| formula | system | functional | remark | Hf 4f7/2 binding energy (referenced to the vacuum level of the adsorbate-free surface, calibrated to one measured line) [eV] |
|---|---|---|---|---|
| hydroxyl-covered monoclinic HfO₂(1̄11) with OH densities of 2.3 nm⁻² (terminal) and 2.3 nm⁻² (bridging) | surface Hf atom (bonded to 6 O, and to N of the adsorbate; 1.5 Å below the adsorbate-free surface's top heavy atom) beside the adsorbed product of the step O-H* + O-Zr(C5H5)(NMe2)2* → (O)2Zr(C5H5)(NMe2)* + HNMe2 (earlier: ZrCp(NMe2)3 binds at O-H and loses NMe2 as HNMe2), surface coverage 0.76 nm⁻² | r²SCAN ΔSCF on r²SCAN+rVV10 geometries | its lab check passed, but had no case like this; its calibration, in a metal, may not carry over; the product may have lower forms; less sure for a transition metal in a compound | 21.22 |